Crystal  Space group  System  Method  Remark  Surface energy [J/m2]
rock-salt CdS(110) surface  No. 225  9.5 Å film  LDA  doubtful: it includes the strain energy of another functional's geometry  0.86
CoCuAl2(100) surface  No. 31  8.3 Å film  PBEsol  -  1.57